Computed values

Crystal & Symmetry & Method & Inverse screening length [Å⁻¹] \\
\hline
hemimorphite (Zn4Si2O7(OH)2·H2O) & - & a fit to the RPA's screening (on r2SCAN's bands) & 1.36 \\
hexagonal InGaO3 & P63/mmc & a fit to the RPA's screening (on r2SCAN's bands) & 1.45 \\
smithsonite (zinc(II) carbonate) & R-3c & a fit to the RPA's screening (on r2SCAN's bands) & 1.52 \\
Cd4OS3 & Pmn21 & a fit to the RPA's screening (on r2SCAN's bands) & 1.24 \\
RbSb2Se4 & P-1 & a fit to the RPA's screening (on r2SCAN's bands) & 1.16 \\
K6HgS4 & P63mc & a fit to the RPA's screening (on r2SCAN's bands) & 1.18 \\
magnesium chromate(VI) & Cmcm & a fit to the RPA's screening (on r2SCAN's bands) & 1.38 \\
Ba6La2Al4O15 & Cc & a fit to the RPA's screening (on r2SCAN's bands) & 1.37 \\
beta-diboron trioxide & Cmc21 & a fit to the RPA's screening (on r2SCAN's bands) & 1.57 \\
orthorhombic Sr2Si & Pnma & a fit to the RPA's screening (on r2SCAN's bands) & 1.13 \\
CuTaO3 & C2/m & a fit to the RPA's screening (on r2SCAN's bands) & 1.32 \\
titanium(IV) carbonate & Pa-3 & a fit to the RPA's screening (on r2SCAN's bands) & 1.29 \\
Sr3Ga2O6 & I4/mmm & a fit to the RPA's screening (on r2SCAN's bands) & 1.42 \\
orthorhombic lanthanum orthotantalate & - & a fit to the RPA's screening (on r2SCAN's bands) & 1.40 \\
AgMg2GaTe4 & I-42m & a fit to the RPA's screening (on r2SCAN's bands) & 1.12 \\
YSbSe3 & P21/m & a fit to the RPA's screening (on r2SCAN's bands) & 1.20 \\
olivine-type NaSmGeO4 & - & a fit to the RPA's screening (on r2SCAN's bands) & 1.33 \\
ordered InTe0.5Se0.5 & R3m & a fit to the RPA's screening (on r2SCAN's bands) & 1.12 \\
gallium monoarsenide & - & a fit to the RPA's screening (on r2SCAN's bands) & 1.21 \\
Ag3Hg2In3Te8 & P-4 & a fit to the RPA's screening (on r2SCAN's bands) & 1.12 \\
m-lithium zirconium oxide & - & a fit to the RPA's screening (on r2SCAN's bands) & 1.41 \\
potassium yttrium diphosphate & P21/m & a fit to the RPA's screening (on r2SCAN's bands) & 1.36 \\
CdZn2Te3 & Imm2 & a fit to the RPA's screening (on r2SCAN's bands) & 1.15 \\
Sc2GeTe4 & Fd-3m & a fit to the RPA's screening (on r2SCAN's bands) & 1.14 \\